Calculated properties

RPBE//rev-vdW-DF2 predicts that the reaction Ru(hfac)2(CO)2* → Ru(CF3C(O)CC(CF3)O)(hfac)(CO)2* + H* on Ru(0001) precovered with 13.2 Al per nm² (1.59 nm² cell, hfac: hexafluoroacetylacetonate) (remark: the barrier may be too high, as the path starts above the reactants' lowest state; the surface itself rearranges; the layer rearranges into a higher form than its reference, and a lower one may exist; the search may have missed a lower arrangement of the layer) has an apparent activation energy relative to the gas-phase reactant of 2.08 eV.
optB88-vdW//rev-vdW-DF2 predicts that the reaction NiCp2* → Ni(Cp)* + (Cp)* on Ni/Si-terminated NiSi(111) precovered with 1.3 (Cp) per nm² (slab cell with a surface area of 1.54 nm²) (remark: the same calculation in rev-vdW-DF2 missed its lab check on clean surfaces' barriers; any barrier to entering the layer is left out; the saddle is mainly another motion than the bond's breaking) has an apparent activation energy relative to the gas-phase reactant of -0.64 eV.
optB88-vdW//rev-vdW-DF2 predicts that HCOOH* dissociation into HCO* and OH* on I-precovered Mo(321) (5.4 I/nm²) (slab cell with a surface area of 1.11 nm²) (remark: the same calculation in rev-vdW-DF2 missed its lab check on clean surfaces' barriers; the layer rearranges into a higher form than its reference, and a lower one may exist; any barrier to entering the layer is left out) has an apparent activation energy relative to the gas-phase reactant of -0.15 eV.
rev-vdW-DF2 predicts that the elementary step RhCl(CO)2* → Rh(CO)2* + Cl* on CO-covered Rh(211) with 7.5 preadsorbed CO per nm² (slab cell with a surface area of 1.07 nm²) (remark: this method missed its lab check on clean surfaces' barriers; any barrier to entering the layer is left out) has an apparent activation energy relative to the gas-phase reactant of -2.86 eV.
r2SCAN+rVV10//rev-vdW-DF2 predicts that Si3H8* → SiH3SiHSiH3* + H* on NbSi2(10-12), Si-terminated, 7.8 CH3 nm⁻² precoverage (slab cell with a surface area of 1.53 nm²) (remark: the same calculation in rev-vdW-DF2 missed its lab check on clean surfaces' barriers; the barrier may be too high, as the path starts above the reactants' lowest state; the surface itself rearranges; the layer rearranges into a higher form than its reference, and a lower one may exist; may include a further rebuilding of the surface) has an apparent activation energy relative to the gas-phase reactant of 1.11 eV.
RPBE//rev-vdW-DF2 gives *SiI3OH → *SiI3 + *OH on the Si-terminated (110) facet of Mo5Si3 (remark: the path may rise further; only an estimate, as no saddle converged) an apparent activation energy relative to the gas-phase reactant of 0.42 eV.
optB88-vdW//rev-vdW-DF2 gives CH3OH* → CH3O* + H* on Cp-precovered Ir(111) (1.9 Cp/nm²) (slab cell with a surface area of 1.61 nm²) (remark: the same calculation in rev-vdW-DF2 missed its lab check on clean surfaces' barriers; the layer has a lower arrangement that the search missed; any barrier to entering the layer is left out) an apparent activation energy relative to the gas-phase reactant of 0.05 eV.
rev-vdW-DF2 gives the reaction SiH3N(CH3)2* → N(CH3)2* + SiH3* on Si-terminated PtSi(011) (axes b < a < c) precovered with 5.1 F per nm² (1.58 nm² cell) (remark: this method missed its lab check on clean surfaces' barriers; the surface itself rearranges; the layer rearranges into a higher form than its reference, and a lower one may exist; any barrier to entering the layer is left out) an apparent activation energy relative to the gas-phase reactant of 0.19 eV.